1. orthorhombic scandium palladium sulfide (Sc$_{3}$PdS) (Cmcm): r2SCAN meta-GGA elastic stiffness C44 33.3 GPa, elastic stiffness C55 41.3 GPa, elastic stiffness C66 63.6 GPa
2. orthorhombic MgSb$_{2}$H$_{2}$F$_{14}$ (Pnma): r2SCAN+SOC valence-band spin-splitting energy 0.00 meV, valence-band spin-splitting constant 0.00 eV Å, spin splitting of the conduction band 0.00 meV, conduction band spin splitting parameter α$_{c}$ 0.00 eV Å
3. hexagonal Nb$_{3}$PTe$_{3}$ (P6$_{3}$/m): r2SCAN meta-GGA electron occupation of the 5p subshell per tellurium atom 4.1, DOS-weighted average of E − E$_{F}$ over occupied Te 5p states -3.62 eV
4. monoclinic Sr$_{4}$LaFe$_{4}$CrO$_{15}$ (Cm): r2SCAN+U K/G 1.72, longitudinal sound velocity 6.94 km s⁻¹, v$_{t}$ 3.97 km s⁻¹, average sound speed v$_{avg}$ 4.41 km s⁻¹, Debye temperature θ$_{D}$ 579 K, κ$_{L}$,min 1.6 W/m·K
5. HfSbS4 (C2/m): r2SCAN+rVV10 modulus of elasticity in shear 22.7 GPa, Young modulus 56.1 GPa, Poisson's ratio ν 0.24, mass density 5.11 g cm⁻³, bulk modulus of elasticity 26.2 GPa, universal anisotropy 5.1
6. tetragonal titanium copper silicide (TiCu$_{2}$Si$_{2}$) (I4/mmm): r2SCAN meta-GGA (remark: metallic, and in good metals electrons carry most of the heat) K/G 2.61, longitudinal sound velocity 6.32 km s⁻¹, v$_{t}$ 3.18 km s⁻¹, average sound speed v$_{avg}$ 3.57 km s⁻¹, Debye temperature θ$_{D}$ 447 K, κ$_{L}$,min 1.2 W/m·K
7. tetragonal tantalum ruthenium boride (Ta$_{3}$Ru$_{5}$B$_{2}$) (P4/mbm): r2SCAN meta-GGA worst-axis ρ$_{0λ}$ 249 ×10⁻¹⁶ Ω m²
8. NpHfN2Te (P21/m): r2SCAN meta-GGA electron occupation of the 2p subshell per nitrogen atom 3.9, centroid of the occupied N 2p PDOS (E$_{VBM}$ = 0) -3.63 eV, electron occupation of the 5s subshell per tellurium atom 1.7, centroid of the occupied Te 5s PDOS (E$_{VBM}$ = 0) -10.94 eV, electron occupation of the 5p subshell per tellurium atom 4.5, centroid of the occupied Te 5p PDOS (E$_{VBM}$ = 0) -2.45 eV
9. orthorhombic yttrium silver selenide (YAg$_{5}$Se$_{4}$) (Immm): r2SCAN meta-GGA d$_{NN}$(Ag–Se) 2.66 Å, d$_{NN}$(Y–Se) 2.91 Å
10. BaIr2Ga3 (Cmcm): r2SCAN meta-GGA electron occupation of the 4p subshell per gallium atom 2.3, DOS-weighted average of E − E$_{F}$ over occupied Ga 4p states -3.59 eV
11. KPuO2(AsO4) (P-1): r2SCAN shifted to the HSE06 gap direct-transition absorption onset at α = 1 × 10⁴ cm⁻¹ 3.49 eV, computed E$_{onset}$ − E$_{g}$ 0.10 eV, direct-transition absorption onset at α = 10 × 10⁴ cm⁻¹ 4.25 eV, coefficient of direct absorption for 589 nm light 0.00 per μm, photovoltaic efficiency limit of a 0.5 μm film from direct optical transitions 1.0 %
12. trigonal chromium carbide (Cr$_{2}$C) (P$\bar{3}$m1): r2SCAN meta-GGA (remark: With all its spins parallel, the crystal lies 56 meV per spin above this order in r2SCAN, which is far less than in the model. So its spins don't follow the model, and none of these values can be relied on) average spin moment per Cr atom including induced moments 1.32 Bohr magnetons